Simulation summary

Crystal, Case, Method, Remark, "Length of the F atom's shortest bond, to Mo [Å]", Bader charge of the F atom [e]
interstitial F in an amorphous SiO₂ stack with Mo(110) electrodes on both sides and 1.8 extra O per nm², "2.8 Å into the electrode, measured from interface 1, 8.9×10¹³/cm²", r²SCAN, one site in one model, 2.02, -0.83